{"compound": "rutile O2V", "space_group": "P42/mnm", "system": "+2% uniaxial strain along [110], other dimensions held", "method": "DFT-PBEsol", "remark": "without LO-TO splitting", "highest Γ-point phonon frequency [1/cm]": 673, "measured": "unstrained O2V (low-temperature phase, P21/c): highest zone-centre phonon 710 cm⁻¹ (infrared-active, E perpendicular to a_m, infrared spectroscopy)"}
{"compound": "tetragonal CuLa2Pd", "space_group": "P4/mmm", "method": "DFT-HSE06", "remark": "without LO-TO splitting", "highest Γ-point phonon frequency [1/cm]": 117}
{"compound": "tetragonal Fe2MnNi", "space_group": "I4/mmm", "method": "PBEsol+SOC", "remark": "doubtful", "theoretical energy gap [eV]": 0.00}
{"compound": "orthorhombic ordered CsLaZn0.5Cd0.5Te3", "space_group": "Amm2", "method": "DFT-r2SCAN", "electron band mass [m0]": 0.39}
{"compound": "tetragonal MgPd2V", "space_group": "P4/mmm", "method": "DFT-PBEsol", "mean density of states in a window of roughly ±0.2 eV centred on E_F [states/eV per atom]": 0.729, "Hill shear modulus [GPa]": 74.76, "modulus of elasticity (Hill average) [GPa]": 191.9, "second-order elastic constant C11 [GPa]": 275.5, "second-order elastic constant C12 [GPa]": 55.14, "second-order elastic constant C13 [GPa]": 114.9}
{"compound": "orthorhombic CuMo5", "space_group": "Cmmm", "method": "DFT-HSE06", "mean density of states in a window of roughly ±0.2 eV centred on E_F [states/eV per atom]": 0.632}
{"compound": "rhombohedral ordered Pd3Te0.5Se1.5", "space_group": "R3", "method": "PET-OMat-S (machine-learned potential)", "transverse elastic wave velocity in the polycrystal [km/s]": 1.783, "Debye temperature from elastic constants [K]": 220.2}
{"compound": "monoclinic ordered InP0.6As0.2Sb0.2", "space_group": "Cm", "system": "+2.25% biaxial strain in the (001) plane", "method": "DFT-r2SCAN", "mean atomic volume [A^3/atom]": 28.7}
{"compound": "Rb2SiCl6", "space_group": "Fm-3m", "method": "PET-OMat-S (machine-learned potential)", "ΔH_f [eV atom⁻¹]": -1.71}
{"compound": "monoclinic Fe2OsP8Ru", "space_group": "C2/m", "method": "RPA@r²SCAN", "ΔH_f [eV atom⁻¹]": -0.53}
{"compound": "monoclinic Ag2CuO6Pd3", "space_group": "P2/m", "method": "DFT-PBEsol", "incompressibility [GPa]": 151}
{"compound": "KNaZr2O6", "space_group": "Cm", "method": "DFT-r2SCAN", "highest Gamma-point phonon wavenumber of the calculated cell [1/cm]": 948.2}